Calculated properties

silver(111) on a dicalcium silicide (100) substrate
functional: r2SCAN+rVV10 with HSE06 band edges
remark: this method failed a lab check: a barrier's change between two metals on one substrate
Ec − EF at the interface: 0.0598 eV
EF − Ev at the interface: 0.617 eV

platinum ditelluride (0001) on a NaInSe2(10-11) substrate
functional: r2SCAN+rVV10 with HSE06 band edges
remark: this method failed a lab check: a barrier's change between two metals on one substrate
Ec − EF at the interface: 0.475 eV
EF − Ev at the interface: 1.31 eV

titanium carbide (100) on a calcium sulfide (100) substrate
functional: r2SCAN+rVV10 with HSE06 band edges
remark: this method failed a lab check: a barrier's change between two metals on one substrate
Ec − EF at the interface: 1.95 eV
EF − Ev at the interface: 1.44 eV

Fm-3m Au(110) on R-3m RbLuS2(10-14), fit 2
functional: r2SCAN+rVV10 with HSE06 band edges
remark: this method failed a lab check: a barrier's change between two metals on one substrate
Ec − EF at the interface: 1.17 eV
EF − Ev at the interface: 2.07 eV

monolayer GaSe on CoSi2(111)
functional: r2SCAN+rVV10 with HSE06 band edges
remark: this method failed a lab check: a barrier's change between two contacts, against spectra
Ec − EF at the interface: 1.75 eV
EF − Ev at the interface: 1.24 eV

nickel monoaluminide (110) on a rubidium telluride (110) substrate
functional: r2SCAN+rVV10 with HSE06 band edges
remark: this method failed a lab check: a barrier's change between two metals on one substrate
Ec − EF at the interface: 0.206 eV
EF − Ev at the interface: 2.31 eV

hafnium carbide (100) on a ditellurium pentoxide (001) substrate
functional: r2SCAN+rVV10 with HSE06 band edges
remark: this method failed a lab check: a barrier's change between two metals on one substrate
Ec − EF at the interface: 1.29 eV
EF − Ev at the interface: 2.05 eV

Ta4AlC3(0001) on a copper niobium sulfide (110) substrate
functional: r2SCAN+rVV10 with HSE06 band edges
remark: this method failed a lab check: a barrier's change between two metals on one substrate
Ec − EF at the interface: 0.822 eV
EF − Ev at the interface: 1.76 eV

platinum disulfide monolayer/niobium carbide (100) interface
functional: r2SCAN+rVV10 with HSE06 band edges
remark: this method failed a lab check: a barrier's change between two contacts, against spectra
Ec − EF at the interface: 0.669 eV
EF − Ev at the interface: 1.98 eV

interface between indium(101) and brookite-type titanium dioxide (110)
functional: r2SCAN+rVV10 with HSE06 band edges
Ec − EF at the interface: 0.344 eV

Pm-3m NdCd(110) on P31c Si3N4(10-10)
functional: r2SCAN+rVV10 with HSE06 band edges
remark: this method failed a lab check: a barrier's change between two metals on one substrate; 4f levels left out
Ec − EF at the interface: 4.01 eV
EF − Ev at the interface: 2.14 eV

a-Ge0.7Si0.3O2/gallium nitride insulator-semiconductor interface
functional: r2SCAN with hybrid band edges
remark: a learned potential made the glass; this method failed a lab check: barrier for electrons
conduction band offset Ec(Ge0.7Si0.3O2) − Ec(GaN): 1.62 eV

dysprosium/AlGaSb2(110) contact
functional: r2SCAN with HSE06 band edges
remark: this method failed a lab check: a barrier's change between two contacts on one III–V crystal; this method failed a lab check: a barrier's change between two nitrides or other such compounds on Si or Ge; 4f levels left out
Ec − EF at the interface: 0.226 eV
EF − Ev at the interface: 0.621 eV

PtSi on In2AsP(001)
functional: r2SCAN with HSE06 band edges
remark: this method failed a lab check: a barrier's change between two contacts on one III–V crystal; this method failed a lab check: a barrier's change between two nitrides or other such compounds on Si or Ge
Ec − EF at the interface: 0.0601 eV
EF − Ev at the interface: 0.691 eV

Cd on CdZnTe2(001)
functional: r2SCAN with HSE06 band edges
remark: this method failed a lab check: a barrier's change between two contacts on one III–V crystal; this method failed a lab check: a barrier's change between two nitrides or other such compounds on Si or Ge
Ec − EF at the interface: 0.471 eV
EF − Ev at the interface: 1.01 eV

interface between platinum(111) and strontium fluoride (110)
functional: r2SCAN+rVV10 with HSE06 band edges
Ec − EF at the interface: 5.07 eV

aluminum(100) on a strontium bismuth tantalate (100) substrate
functional: r2SCAN+rVV10 with HSE06 band edges
remark: this method failed a lab check: a barrier's change between two metals on one substrate
Ec − EF at the interface: 0.115 eV
EF − Ev at the interface: 3.62 eV

niobium carbide (100) on a magnesium oxide (100) substrate
functional: r2SCAN+rVV10 with HSE06 band edges
remark: this method failed a lab check: a barrier's change between two metals on one substrate
Ec − EF at the interface: 3.34 eV
EF − Ev at the interface: 3.35 eV

silver(110) on a C-type praseodymium(III) oxide (110) substrate
functional: r2SCAN+rVV10 with HSE06 band edges
remark: this method failed a lab check: a barrier's change between two metals on one substrate; 4f levels left out
Ec − EF at the interface: 1.95 eV
EF − Ev at the interface: 3.09 eV

hexagonal niobium nitride (10-10) on a calcium cyanamide (01-12) substrate
functional: r2SCAN+rVV10 with HSE06 band edges
remark: this method failed a lab check: a barrier's change between two metals on one substrate
Ec − EF at the interface: 3.46 eV
EF − Ev at the interface: 1.39 eV

R-3m Y2C(10-14) on Pnma YAlO3(001)
functional: r2SCAN+rVV10 with HSE06 band edges
remark: this method failed a lab check: a barrier's change between two metals on one substrate
Ec − EF at the interface: 2.77 eV
EF − Ev at the interface: 4.59 eV

monolayer ZrSe2 on RhTe2
functional: r2SCAN+rVV10 with HSE06 band edges
remark: this method failed a lab check: a barrier's change between two contacts, against spectra
Ec − EF at the interface: 0.270 eV
EF − Ev at the interface: 0.773 eV

WSSe monolayer (Se side down)/gold(111) interface
functional: r2SCAN+rVV10 with HSE06 band edges
remark: this method failed a lab check: a barrier's change between two contacts, against spectra
Ec − EF at the interface: 1.10 eV
EF − Ev at the interface: 0.829 eV

arsenene monolayer/hafnium ditelluride interface
functional: r2SCAN+rVV10 with HSE06 band edges
remark: this method failed a lab check: a barrier's change between two contacts, against spectra
Ec − EF at the interface: 1.25 eV
EF − Ev at the interface: 0.851 eV